DFT results

| Formula | System | Method | Remark | Log10 of the rate of crossing the barrier in s⁻¹ (from the gas at 1 Torr, per free site, 100 °C) | Log10 of the rate of crossing the barrier in s⁻¹ (from the gas at 1 Torr, per free site, 200 °C) | Log10 of the rate of crossing the barrier in s⁻¹ (from the gas at 1 Torr, per free site, 300 °C) | Log10 of the rate of crossing the barrier in s⁻¹ (from the gas at 1 Torr, per free site, 400 °C) | Log10 of the rate constant of crossing the barrier in s⁻¹ (from the adsorbed state, 100 °C) | Log10 of the rate constant of crossing the barrier in s⁻¹ (from the adsorbed state, 200 °C) |
|---|---|---|---|---|---|---|---|---|---|
| hydroxylated α-cristobalite SiO2(101) with 4.9 single silanols per nm² | reaction O-Mo(NtBu)2(NMe2)* + H2O → O-Mo(NtBu)(NHtBu)(NMe2)(OH)* (addition across a double bond; following O-H* + Mo(NtBu)2(NMe2)2 → O-Mo(NtBu)2(NMe2)* + HNMe2; the grafted Mo is bonded to one O of the surface), A = 1.63 nm² per surface cell | transition-state theory on HSE06-D3(BJ)//r2SCAN+rVV10 | not checked against measurements | 1.8 | 1.8 | 1.8 | 1.8 | 4.1 | 5.9 |